Computed values

triclinic NiO6V2 was studied in r2SCAN+DMFT at 600 K, where its magnetic ions' share of the states at the poorer edge of the gap by DMFT, taken as 0 if there is no gap or a wide band sets it equals 3 %.